First-principles data

[DFT-PBEsol] tetragonal Ag3Pt4Sn (No. 139): reflectance R at λ = 589 nm = 57.30 %, n(589 nm) = 2.571, 589 nm extinction coefficient = 3.366, 193 nm extinction coefficient = 1.698
[DFT-PBEsol] trigonal C2CrN2Nb3 (No. 156), FM state: V/N = 10 A^3/atom
[DFT-r2SCAN] tetragonal BaFGaSi (No. 129): density = 4.863 g cm⁻³, average distance from each atom to its closest neighbor = 2.601 angstrom, a-axis length = 4.216 angstrom, lattice parameter c = 9.764 angstrom, mean distance between the gallium site and the 4 closest atoms = 2.574 angstrom
[optB88-vdW] ZrTiGe2O8 (I-4), -1.2% biaxial strain in the (001) plane (remark: doubtful): harmonic average of the effective mass of holes over crystal directions = 1.620 m₀
[TASK] cubic ordered Mg0.25Zn0.75Se (No. 215), at the lattice parameters of MgZn3Po4: theoretical minimum vertical band gap = 1.913 eV
[sX-LDA] triclinic BaRb2S4Zn2 (No. 2): theoretical Eg = 2.5 eV
[WC] tetragonal Co2MnNi9 (No. 123), under an applied pressure of 4 GPa: magnetic moment = 1.0 μ_B/atom
[DFT-HSE06] FeB2 (Pmmn): electronic DOS in a window of about ±0.2 eV centered on the Fermi energy = 0.082 states/eV per atom
[BEEF-vdW] Si13C (I-4m2) (remark: doubtful: it includes the strain energy of another functional's geometry): ΔEf = 0.1 eV per atom
[PET-OMAD-S (machine-learned potential)] Ba5Ga5Ge (P-6m2) (remark: without LO-TO splitting): highest-frequency Γ mode without LO–TO splitting = 202 cm^-1
[DFT (LDA)] cubic Ga4V (No. 229): theoretical Eg = 0.0 eV
[LAK] Pb2FeBiO6 (Fm-3m): maximum local spin moment = 4.120 Bohr magnetons